DFT results

RPBE at r²SCAN's lattice run on periclase (magnesium oxide), (N_O–N_O) defect complex, charge +4, C2v symmetry finished: d(N–N) at the defect = 1.147 Å
HSE06 at r²SCAN's lattice run on alpha-gallium nitride, (N_i–N_i) defect complex, charge 0, C1 symmetry finished: d_min(N–N) at the defect = 1.226 Å
HSE06 at r²SCAN's lattice run on wurtzite aluminum nitride (P6_3mc), (N_i–Si_Al) defect complex, charge +1, Cs symmetry finished: d(N–N) at the defect = 1.345 Å, mean Si–N distance (defect Si to 4 N neighbours) = 1.736 Å